We ran DFT (r2SCAN) on Ca₂CuGe₂Si (Fmmm) (remark: metallic, and in good metals electrons carry most of the heat) and found that its bulk-to-shear modulus ratio is 1.32, its longitudinal sound velocity vL is 5.67 km s⁻¹, its shear sound velocity is 3.48 km s⁻¹, its Debye sound velocity vD is 3.84 km s⁻¹, its characteristic Debye temperature Θ is 414 K and its minimum lattice thermal conductivity κ_min is 0.92 W/m-K.
When Cu₃Zn₉Zr (C2/m) is calculated with DFT (r2SCAN), the reflectance at 450 nm is 51 %, the reflectance at 550 nm is 53 %, the reflectance at 633 nm is 60 % and the reflectance at 650 nm is 61 %.
When NiO₈Pt₃ (R3̄m) is calculated with r2SCAN+rVV10, the dE_g/dP is -12.9 meV/GPa, the theoretical hydrostatic deformation potential of the gap (dE_g/dlnV) is 0.72 eV, the theoretical aV (lowest direct gap) is 0.72 eV and the bulk modulus is 55.5 GPa.
We ran r2SCAN+U on CK₂Mn₃O₁₁V₂ (P6₃/m) and found that its formation energy is -2.25 eV per atom.
When CaH₆N₃Rb (C2/c) is calculated with DFT (r2SCAN), the c-axis hole mass mh,c is 0.96 m_0, the effective mass of holes in the b direction is 5.2 m_0 and the mh* (⊥ bc plane) is 10 m_0.
When Ga₆MnY₂ (Fm3̄m) is calculated with r2SCAN + SOC, the Mn orbital moment for magnetization along the a axis is 0.011 Bohr magnetons.
We ran r2SCAN+U+rVV10 on Br₅CsK₂Mn (I4/mcm) and found that its CBM effective mass is 5.50 m_0.
We ran r2SCAN+rVV10 on Bi₂CsRbYb₂ (P4mm) and found that its distance between the nearest ytterbium and bismuth atoms is 3.20 Å, its distance between the nearest cesium and bismuth atoms is 3.87 Å and its distance between the nearest rubidium and bismuth atoms is 3.90 Å.
When BrCa₈P₅ (I4̄) is calculated with r2SCAN shifted to the HSE06 gap, the theoretical absorption onset relative to the band gap is 0.15 eV, the optical absorption edge at 10 μm⁻¹ (direct transitions only) is 2.81 eV, the direct optical absorption coefficient α at λ = 589 nm is 0.00 per μm and the ideal PCE at 0.5 μm absorber thickness (direct transitions only) is 10.8 %.
When BaIrO₃ (C2/c) is calculated with DFT (r2SCAN), the hyperbolic window width is 0.00 eV and the absorptive part ε2 of the interband dielectric function averaged from 800 to 2500 nm is 6.9.
We ran r2SCAN+rVV10 on Cu₂Ni₂Sb₄Sr₃ (P3̄m1) and found that its Cu NQCC (absolute value) is 44.1 MHz and its highest zero-field quadrupole resonance frequency of the Cu nuclei is 22.0 MHz.
When MoNbO₆Sn (P4₂nm) is calculated with r2SCAN+U, the E_hull is 16 meV per atom, the density ρ is 6.17 g/cm^3 and the formation energy per atom including spin-orbit coupling is -2.364 eV per atom.
When BaNi2Ga2 (Fddd) is calculated with DFT (r2SCAN), the absorption cross section per unit volume of a small sphere in water from 400 to 700 nm is 27 μm²/μm³ and the absorption cross section per unit volume of a small sphere in water from 700 to 1350 nm is 6.9 μm²/μm³.
We ran DFT (r2SCAN) on C₂GeSbTi₄ (P6̄m2) and found that its formation energy is -0.81 eV per atom.
We ran DFT (r2SCAN) on Co₄InSc (F4̄3m) and found that its imaginary part of the interband dielectric function at 3 eV is 13 and its imaginary part of the interband dielectric function at 5 eV is 7.6.
When LaSn₆Y (P4/mmm) is calculated with DFT (r2SCAN), the color coordinate L* is 88, the color coordinate a* is -1, the yellowness (b*) is 2 and the C* value in CIELAB color space is 2.
We ran r2SCAN+U+rVV10 on Cl₆MgMnRb₂ (R3̄m) and found that its mean Bader charge on rubidium atoms is 0.89 e, its mean Bader charge on magnesium atoms is 1.74 e, its mean Bader charge on manganese atoms is 1.45 e and its mean Bader charge on chlorine atoms is -0.83 e.
We ran DFT (r2SCAN) on RuSiTi (Ima2) and found that its imaginary part of the interband dielectric function at 3 eV is 22 and its imaginary part of the interband dielectric function at 5 eV is 9.2.
When CuHg₂O₆Pt₂ (C2/m) is calculated with DFT (r2SCAN), the unsigned on-site spin magnetic moment (Cu, w/ SOC) is 0.92 Bohr magnetons and the unsigned on-site spin magnetic moment (O, w/ SOC) is 0.15 Bohr magnetons.
We ran hybrid DFT (HSE06) on F₆HfNi (Fm3̄m) and found that its theoretical direct band gap is 6.68 eV and its theoretical band gap in the presence of spin-orbit coupling is 6.62 eV.
When As₂Ba₄BrI (P2/m) is calculated with r2SCAN+rVV10, the CBM effective mass is 0.47 m_0.
When Cr₂CsF₁₁Sr₂ (I4/mmm) is calculated with r2SCAN+U, the ⟨V_Bader⟩(Cs) is 35.4 Å^3, the ⟨V_Bader⟩(Sr) is 16.5 Å^3, the ⟨V_Bader⟩(Cr) is 7.5 Å^3 and the ⟨V_Bader⟩(F) is 14.4 Å^3.
When K₃NaNp₂Se₆ (C2/m) is calculated with r2SCAN+rVV10, the E_hull is 0.0 meV per atom, the cohesive energy of the solid is 4.12 eV per atom, the density ρ is 5.14 g/cm^3 and the formation energy per atom including spin-orbit coupling is -1.622 eV per atom.
When As₂La₆SSe₃ (C2/m) is calculated with r2SCAN+rVV10, the distance between the nearest lanthanum and sulfur atoms is 2.96 Å, the distance between the nearest lanthanum and arsenic atoms is 3.00 Å and the distance between the nearest lanthanum and selenium atoms is 3.07 Å.
When AgMn₂Zr₃ (P4/mmm) is calculated with DFT (r2SCAN), the resistivity × MFP, worst axis is 15.1 ×10⁻¹⁶ Ω m² and the current spin polarisation P is 29 %.
We ran DFT (r2SCAN) on Mg2IrP (Amm2) and found that its absorption cross section per unit volume of a small sphere in water from 400 to 700 nm is 20 μm²/μm³ and its absorption cross section per unit volume of a small sphere in water from 700 to 1350 nm is 6.1 μm²/μm³.
We ran r2SCAN+rVV10 on MgTe₂ (Pnnm) and found that its modulus of rigidity is 20.2 GPa, its Young's modulus E is 52.2 GPa, its Poisson's ratio is 0.29, its density ρ is 5.15 g/cm^3, its bulk modulus is 41.7 GPa and its elastic anisotropy (universal index) is 1.2.
We ran r2SCAN+U on B₄Mo₃O₁₂Pb (C2) and found that its formation energy is -2.27 eV per atom.
When tetrataenite (FeNi) is calculated with DFT (r2SCAN), the bare intraband plasma frequency ħω_p is 7.31 eV, the smallest principal value of unscreened ħω_p is 7.15 eV, the lowest plasmon energy ħω_pl is 12.02 eV, the −ε′/ε″ (633 nm) is 0.13, the opaque-surface solar absorptance α_sol is 35 % and the T_lum (film thickness 10 nm) is 17 %.
When Al₁₂AuMg₁₆ (Cm) is calculated with DFT (r2SCAN), the atomic volume is 19.4 A^3/atom.
We ran r2SCAN+rVV10 on PSSe₃Y (P1̄) and found that its modulus of rigidity is 12.8 GPa, its Young's modulus E is 32.4 GPa, its Poisson's ratio is 0.27, its density ρ is 4.17 g/cm^3, its bulk modulus is 20.4 GPa and its elastic anisotropy (universal index) is 2.5.
We ran DFT (r2SCAN) on Ti3Pd2Pt (P4/mmm) and found that its theoretical band gap in the presence of spin-orbit coupling is 0.00 eV.